DFT results

We ran DFT-r2SCAN on an Al-for-Zn substitution (AlZn) in cubic PbZn$_3$S$_4$ (P$\bar{4}$3m) (substituted fraction x = 1/12) and found that its energy of substitution is 0.6 eV. We ran DFT-r2SCAN on a neutral Ga vacancy defect (VGa) in tetragonal ordered Sc$_{0.25}$Ga$_{0.5}$Al$_{0.25}$N (P$\bar{4}$m2) (32-atom supercell) (remark: doubtful: the cell, or its vacuum, may be too small for this result) and found that its M$_{tot}$ per cell is 0.999 μB and its maximum local spin moment is 0.349 μB.